r²SCAN gives Na3MnNp2N6 in C2/m a CBM effective mass of 2.20 mₑ.

r²SCAN+rVV10 gives C10H24Cl3CuN in P-1 a spontaneous magnetization of 0.033 T.

r²SCAN+U predicts that Zn2NiV3O8 in C2 has a calculated E<sub>g</sub> of 0.67 eV.

r²SCAN predicts that CuThPO in P4/nmm has a Drude plasma frequency of 0.77 eV, a Fermi-surface rms average of v<sub>F</sub> of 3.12 ×10⁵ m/s, a figure of merit ρ<sub>0λ</sub> of 285 ×10⁻¹⁶ Ω m², a lowest plasma frequency ω<sub>p</sub> of 0.39 eV, a plasma frequency along the direction where it is highest of 0.90 eV and an electrical resistivity times electron mean free path (ρ·λ) for transport along the best axis of 219 ×10⁻¹⁶ Ω m².

r²SCAN+rVV10 predicts that CaBr<sub>2</sub>·4H<sub>2</sub>O in P-1 has an avg. Bader vol. (Ca) of 12.6 Å3, an avg. Bader vol. (O) of 16.9 Å3, an avg. Bader vol. (H) of 2.1 Å3 and an avg. Bader vol. (Br) of 36.3 Å3.

r²SCAN+rVV10 gives SnCdTl<sub>2</sub>Cl<sub>6</sub> in R-3 a hull distance of 49 meV per atom, a cohesive energy per atom of 3.00 eV atom⁻¹, a volumetric mass density of 4.89 g cm⁻³ and a DFT+SOC formation energy of -1.217 eV atom⁻¹.

r²SCAN gives ZrCo4Zn in F-43m a number of 4d electrons per zirconium atom in filled states of 3.4, a barycentre of the filled part of the Zr 4d band referenced to the Fermi energy of -2.79 eV, a number of 3d electrons per cobalt atom in filled states of 7.8, a barycentre of the filled part of the Co 3d band referenced to the Fermi energy of -2.72 eV, a number of 3d electrons per zinc atom in filled states of 9.9 and a barycentre of the filled part of the Zn 3d band referenced to the Fermi energy of -7.45 eV.

r²SCAN gives Ni<sub>12</sub>BaP<sub>6</sub> in R-3m an interband part of Im ε(ω) at a photon energy of 0.5 eV of 62, an interband part of Im ε(ω) at a photon energy of 0.75 eV of 43, an interband part of Im ε(ω) at a photon energy of 1 eV of 42, an interband part of Im ε(ω) at a photon energy of 1.25 eV of 25, an interband part of Im ε(ω) at a photon energy of 1.5 eV of 20 and an interband part of Im ε(ω) at a photon energy of 2 eV of 12.